Simulation summary

| Formula | Space group | Functional | Result |
|---|---|---|---|
| Y4CBi2 | I4/mmm | r²SCAN+rVV10 | nearest neighbours (Y–C) 2.41 Å; nearest neighbours (Y–Bi) 3.20 Å |
| YZnSi | P-6m2 | r2SCAN meta-GGA | nearest neighbours (Zn–Si) 2.36 Å; nearest neighbours (Y–Si) 3.11 Å |
| Li15MgCd4 | P4/mmm | r2SCAN meta-GGA | nearest neighbours (Li–Cd) 2.93 Å; nearest neighbours (Li–Li) 2.94 Å; nearest neighbours (Li–Mg) 3.02 Å |
| Sr2AsN2 | C2/m | r2SCAN meta-GGA | nearest neighbours (N–N) 1.18 Å; nearest neighbours (Sr–N) 2.66 Å; nearest neighbours (Sr–As) 3.07 Å |
| intermetallic Sr4Pd2Cu | Cm | r2SCAN meta-GGA | nearest neighbours (Pd–Cu) 2.65 Å; nearest neighbours (Pd–Pd) 2.91 Å; nearest neighbours (Sr–Pd) 3.07 Å; nearest neighbours (Sr–Cu) 3.08 Å |
| ordered YSb0.8As0.2 | I4/mmm | r²SCAN+rVV10 | nearest neighbours (Y–As) 2.90 Å; nearest neighbours (Y–Sb) 3.03 Å |
| intermetallic SrGa2Sn2 | I4/mmm | r2SCAN meta-GGA | nearest neighbours (Ga–Ga) 2.49 Å; nearest neighbours (Ga–Sn) 2.84 Å; nearest neighbours (Sr–Sn) 3.59 Å |
| Zr2MnIr2CuAl2 | P-4m2 | r2SCAN meta-GGA | nearest neighbours (Cu–Al) 2.72 Å; nearest neighbours (Ir–Al) 2.72 Å; nearest neighbours (Zr–Ir) 2.72 Å; nearest neighbours (Zr–Mn) 2.75 Å |